Calculated properties

1. Ni3Pd2Al in C2/m, on the lattice of Ni3Cu2Al: LDA (VWN) DOS within ~0.2 eV of EF 0.880 states/eV per atom
2. Lu3InC in Pm-3m, +0.8% biaxial strain in the (110) plane: BLYP DOS within ~0.2 eV of EF 0.146 states/eV per atom, total energy per atom referenced to zero strain 1.651 meV per atom, average in-plane stress (tensile positive) 1.422 GPa
3. Sc6SnGeO4 in C2/m: r²SCAN average O-site bond length (6 nearest neighbors) 2.245 angstrom
4. GaAl4N2As3 in R3m: HSE calculated bandgap 0.00 eV
5. RbLiTiF6 in P312: PET-MAD-S 1.6 (machine-learned potential) bulk modulus B0 30 GPa
6. Pb2Sn4ZnCdTe8 in Fmmm: SOGGA calculated bandgap 0.00 eV
7. Zn2GaSn in Pmma: LDA (remark: doubtful) DOS within ~0.2 eV of EF 0.352 states/eV per atom
8. ScGa in Pnma: GGA-PBEsol Debye temperature derived from elastic moduli 403.2 K
9. CFN in Imm2: rev-vdW-DF2 cell volume per atom 16.1 A^3/atom
10. La2AsBi in Fd-3m: PET-OMAD-S (machine-learned potential) cell volume per atom 32.3 A^3/atom
11. Ba2SrY3Ag3In3 in Imm2: r²SCAN ΔEf -0.32 eV atom⁻¹
12. FeIn2 in Fddd: HSE (remark: not the ground state) net magnetization 0.94 μB/atom
13. PdCo4Ag in F-43m: GGA-PBEsol DOS within ~0.2 eV of EF 1.528 states/eV per atom, spin polarization near the Fermi level -81.98 %, largest local magnetic moment (spin contribution) 1.757 Bohr magnetons
14. C6H7NO3 in P21/m: r²SCAN+D3(BJ) electron band mass 2.78 m_e
15. Sc4SnSbTe2 in P2/m: MACE-MPA-0 (machine-learned potential) bulk modulus B0 60 GPa
16. La2Co4InGa3 in P-4m2, -0.5% uniaxial strain along [001]: MACE-MPA-0 (machine-learned potential) total energy per atom referenced to zero strain 0.087 meV per atom, uniaxial stress σ (positive in tension) -0.326 GPa
17. RuGa2Al6 in P-62m: HSE cell volume per atom 16.0 A^3/atom
18. CuBr2 in C2/m: PET-OMat-S (machine-learned potential) (remark: doubtful: it includes the strain energy of another functional's geometry) ΔEf -0.44 eV atom⁻¹; vs experimental value: formation enthalpy = -141.8 kJ/mol (monoclinic)
19. Ga3Se2S in P3m1: PBEsol+D3(BJ) directionally averaged hole effective mass (harmonic mean) 0.226 m_e
20. Ba2MgUO6 in Fm-3m, +1% biaxial strain in the (111) plane: r²SCAN calculated bandgap 2.29 eV
21. ZrNb2Si2C5 in P3m1, P3m1 order with 20% unlike pairs: GGA-PBEsol cell volume per atom 12.9 A^3/atom
22. Zr3Pd5 in P4/mmm, +1.5% uniaxial strain along [110]: r²SCAN cell volume per atom 17.7 A^3/atom
23. Sr2IrPt in R3m: GGA-PBEsol DOS within ~0.2 eV of EF 0.800 states/eV per atom, average vF 2.933 10⁵ m/s
24. Ce6IrO12 in R-3: SevenNet-l3i5 (machine-learned potential) ΔEf -3.04 eV atom⁻¹